{"formula": "zinc-blende ZnS", "sg": "F-43m", "case": "+1.6% biaxial strain in the (001) plane, other dimensions held", "xc": "Stillinger-Weber (force field)", "energy relative to the unstrained cell [meV/atom]": 4.834, "mean in-plane stress, positive in tension [GPa]": 2.349}
{"formula": "C15 Ir₂Sr", "xc": "MS2", "density of states within about 0.2 eV of the Fermi level [states/eV per atom]": 0.994}